Computed values

WRu3 (P-6m2); r2SCAN; atomic volume: 14 Å3/atom